First-principles data

monoclinic Y$_{4}$SiO$_{8}$ (No. 12) was studied in mBJ (remark: doubtful), where its hole conductivity effective mass (directional harmonic mean) equals 6.936 m_e.
AsS3F (Pc) (on the lattice of PS3F) was studied in PBEsol+D3(BJ), where its hole conductivity effective mass (directional harmonic mean) equals 0.782 m_e.
monoclinic Ba$_{2}$SiSe$_{2}$S$_{2}$ (No. 11) was studied in r2SCAN meta-GGA (remark: doubtful), where its hole conductivity effective mass (directional harmonic mean) equals 0.540 m_e.
monoclinic Ti$_{4}$K$_{2}$O$_{9}$ (No. 12) (under an applied pressure of 12 GPa) was studied in r2SCAN meta-GGA (remark: doubtful), where its hole conductivity effective mass (directional harmonic mean) equals 5.910 m_e.
Within DFT (PBEsol), tetragonal Sc$_{2}$SrS$_{4}$ (No. 97) is found to have a hole conductivity effective mass (directional harmonic mean) of 1.157 m_e.
C3H3BrN2S3 (P21/m) was studied in r2SCAN+rVV10, where its hole conductivity effective mass (directional harmonic mean) equals 2.373 m_e.
Within r2SCAN meta-GGA, tetragonal Al$_{4}$BAs$_{5}$ (No. 119) is found to have a hole conductivity effective mass (directional harmonic mean) of 0.266 m_e.
hexagonal Ba$_{9}$Te$_{2}$SeC$_{9}$ (No. 189) was studied in r2SCAN meta-GGA, where its hole conductivity effective mass (directional harmonic mean) equals 1.651 m_e.
Within DFT (PBEsol), rhombohedral AsGaCl$_{6}$ (No. 148) (remark: doubtful) is found to have a hole conductivity effective mass (directional harmonic mean) of 1.443 m_e.
C7H5Br2NO2 (P-1) (at 3 GPa) was studied in PBEsol+D3 (remark: doubtful), where its hole conductivity effective mass (directional harmonic mean) equals 2.485 m_e.
AgCN (R3m) (-1% biaxial strain in the (11-20) plane) was studied in r2SCAN+D3(BJ) (remark: doubtful: it relaxed to a cell whose proportions differ from the given one's by over 8%), where its hole conductivity effective mass (directional harmonic mean) equals 1.334 m_e, its energy relative to the unstrained structure equals 2.627 meV per atom and its mean in-plane normal stress in the tension-positive convention equals -2.431 GPa.
Al7PAs6 (R3m) (-1% biaxial strain in the (0001) plane) was studied in r2SCAN meta-GGA, where its hole conductivity effective mass (directional harmonic mean) equals 0.312 m_e, its energy relative to the unstrained structure equals 2.772 meV per atom and its mean in-plane normal stress in the tension-positive convention equals -1.914 GPa.
Within GLLB-SC, trigonal Cd$_{3}$Mg$_{3}$S$_{4}$Se$_{2}$ (No. 156) (+3% (0001) biaxial strain) is found to have a hole conductivity effective mass (directional harmonic mean) of 0.600 m_e.
Within DFT-LDA, trigonal Pb$_{2}$Mg$_{2}$SSe$_{3}$ (No. 156) is found to have a hole conductivity effective mass (directional harmonic mean) of 0.874 m_e.
Within HSE06+D3(BJ), C6H4FNO2 (P1) (at 2 GPa) (remark: doubtful) is found to have a hole conductivity effective mass (directional harmonic mean) of 1.987 m_e.
orthorhombic C$_{5}$H$_{6}$IN$_{3}$O$_{2}$ (No. 19) (under an applied pressure of 2 GPa) was studied in r2SCAN+D3(BJ) (remark: doubtful), where its hole conductivity effective mass (directional harmonic mean) equals 5.200 m_e.
Within HSE06 hybrid DFT, monoclinic CoPbNaH$_{6}$ (No. 8) (remark: doubtful) is found to have a hole conductivity effective mass (directional harmonic mean) of 0.783 m_e.
orthorhombic Na$_{2}$SiSe$_{3}$ (No. 36) (+0.5% (001) biaxial strain) was studied in r2SCAN meta-GGA, where its hole conductivity effective mass (directional harmonic mean) equals 1.053 m_e, its energy relative to the unstrained structure equals 0.278 meV per atom and its mean in-plane normal stress in the tension-positive convention equals 0.313 GPa.
Within vdW-DF2, tetragonal BiOBr (No. 129) (remark: doubtful) is found to have a hole conductivity effective mass (directional harmonic mean) of 1.071 m_e.
tetragonal Zn$_{2}$TeSO$_{8}$ (No. 115) was studied in DFT (PBEsol) (remark: doubtful), where its hole conductivity effective mass (directional harmonic mean) equals 3.180 m_e.
C16H10ZnN4O2 (P-1) (-1.2% uniaxial strain along [100]) was studied in r2SCAN+D3(BJ), where its hole conductivity effective mass (directional harmonic mean) equals 2.298 m_e, its energy relative to the unstrained structure equals 0.005 meV per atom and its uniaxial stress (tension positive) equals -0.093 GPa.
Within r2SCAN meta-GGA, tetragonal ZnCdMg$_{2}$Te$_{4}$ (No. 121) (+2% equibiaxial strain in (001), other strain components zero) is found to have a hole conductivity effective mass (directional harmonic mean) of 0.344 m_e, an energy relative to the unstrained structure of 6.705 meV per atom and a mean in-plane normal stress in the tension-positive convention of 1.643 GPa.
Within DFT (PBEsol), tetragonal Al$_{2}$Ga$_{3}$As$_{5}$ (No. 119) (ε_[100] = -1.5%, uniaxial) is found to have a hole conductivity effective mass (directional harmonic mean) of 0.144 m_e, an energy relative to the unstrained structure of 1.875 meV per atom and a uniaxial stress (tension positive) of -1.702 GPa.
Within vdW-DF-cx, Hf3ZrO8 (I-42m) (remark: doubtful) is found to have a hole conductivity effective mass (directional harmonic mean) of 1.183 m_e.